Calculated properties

When CuCd4As3 in P-6m2 (at 2 GPa) is calculated with PBEsol, the lattice parameter a is 4.689 Å, the c-axis lattice parameter is 8.580 Å, the density is 7.502 g cm⁻³, the mean NN distance is 2.713 Å, the minimum distance from As to its nearest neighbors is 2.584 Å and the distance from As to its farthest first-shell neighbor is 3.000 Å.